Q: What does r2SCAN meta-GGA give for trigonal La3N2Se (P-3m1, trigonal)?
A: The K0 is 105 GPa.

Task: estimate the r2SCAN+rVV10 result for monoclinic ZrSe3 (P21/m, monoclinic).
Answer: K0 38 GPa

Task: estimate the r2SCAN+rVV10 result for tetragonal ordered Ga0.5Al0.5P (P-4m2, tetragonal).
Answer: K0 91 GPa

Q: What does r2SCAN+rVV10 give for wurtzite CdTe (P63mc, hexagonal)?
A: The K0 is 42 GPa.
Measurements on CdTe (zincblende, F-43m) find a bulk modulus of 42 GPa.